DFT results

1. Bi2MoO6 (Pca21): r2SCAN shifted to the HSE06 gap refractive index for 589 nm light polarised parallel to the a-axis 2.52, index of refraction for b-polarized light (589 nm) 2.54, n$_c$(589 nm) 2.43